Formula & Symmetry & Theory & Remark & Formation energy per atom [eV/atom] & experiment \\
\hline
Ca1 Ga6 Ni3 Pd1 & Amm2 & PBEsol & - & -0.5 & - \\
Ag3 Cd2 Cu1 Se8 Sn2 & C2 & WC & doubtful: it includes the strain energy of another functional's geometry & -0.2 & - \\
CdZnS2 & P-4m2 & MS-B86bl & doubtful: it includes the strain energy of another functional's geometry & -0.6 & - \\
NiAgCu2 & R-3m & LDA & doubtful: it includes the strain energy of another functional's geometry & 0.2 & - \\
La1 Mn1 O6 Sb1 & P312 & PBEsol & - & -2.2 & - \\
Ga12 S4 Se1 Te5 & P2/m & MACE-MPA-0 (machine-learned potential) & - & -0.3 & - \\
strontium selenite (SrSeO₃) & P2₁/m & LDA & doubtful: it includes the strain energy of another functional's geometry & -2.2 & SrSeO3 (phase not stated): formation enthalpy = -250.4 kcal/mol (298 K) \\
Co5NiB2 & C2 & PBEsol & doubtful: the cell's symmetry or starting geometry may have kept it from a lower structure & -0.2 & - \\
Ba4 Ge3 Mg4 Si1 & Pm & MACE-MPA-0 (machine-learned potential) & - & -0.5 & - \\
Ag3 Ga2 In1 Se6 & C2/m & HSE06 & doubtful: it includes the strain energy of another functional's geometry & -0.4 & - \\
As1 Au2 Rb1 S4 & I222 & GAM & - & -0.4 & - \\
Ba1 Ga1 Ni1 Pd1 & R3m & LDA & doubtful: it includes the strain energy of another functional's geometry & -0.5 & - \\
Li2YO6I & R-3 & SevenNet-l3i5 (machine-learned potential) & - & -1.8 & - \\
S2 Sc2 Te1 & Immm & r²SCAN & - & -2.0 & - \\
Au1 Er1 Sn1 & P6₃mc & PBEsol & - & -0.9 & - \\
B12 Hf1 Ta8 V1 & C2/m & SevenNet-0 (machine-learned potential) & - & -0.8 & - \\
Rb3AuI2 & I4/mmm & PBEsol & - & -1.1 & - \\
Ca2 Cl3 Cs2 F1 H2 & Fmmm & r²SCAN & - & -2.1 & - \\
Ge3 Si3 Ta2 Ti1 & C2 & LDA & doubtful: it includes the strain energy of another functional's geometry & -0.5 & - \\
Ba2 Cu1 O3 & Immm & MS-PBEl & doubtful: it includes the strain energy of another functional's geometry & -2.0 & - \\
Ca2Mg3Ir & P63/mmc & r²SCAN & - & -0.2 & - \\
Ni2 Se3 & R3̄c & r²SCAN & - & -0.3 & - \\
Ca2 Cu3 Zn1 & P6₃/mmc & SOGGA & doubtful: it includes the strain energy of another functional's geometry & -0.1 & - \\
Ni1 Ru1 Si3 W1 & R3m & r²SCAN & - & -0.2 & - \\
Y3AlN & Cmcm & PBEsol & - & -0.9 & - \\
Hf6 Ni1 Se2 & P6̄2m & BLYP & doubtful: it includes the strain energy of another functional's geometry & -0.5 & - \\
Ag7 Cu2 & P3̄1m & LDA & doubtful: it includes the strain energy of another functional's geometry & 0.1 & - \\
Ir2 Mn1 Ru3 & P2/m & AM05 & doubtful: it includes the strain energy of another functional's geometry & 0.0 & - \\
MgHgCu8P4 & C2/m & SOGGA & doubtful: it includes the strain energy of another functional's geometry & -0.1 & - \\
Al3 Ge1 Sc2 Si1 & Cm & BEEF-vdW & - & -0.5 & - \\
Al1 H6 Pr1 & R3̄m & PBEsol & - & -0.3 & - \\
Ag6AsPO8 & R3 & LDA & doubtful: it includes the strain energy of another functional's geometry & -0.9 & - \\